First-principles data

r2SCAN run on V_O–2H complex near the Si4O5N2/Si(001) interface, z = 4.7 Å into amorphous Si4O5N2, with z = 0 at interface 1 (remark: one site in one model; the defect moves or rebonds away from this site; its rebonding leaves an atom further out short of a bond; its depth differs with its charge; not checked against measurements) finished: binding energy (positive if bound) relative to 2 separate atoms of interstitial H 4.3 Å into the amorphous Si4O5N2 (Fermi level at the VBM of Si) = 4.47 eV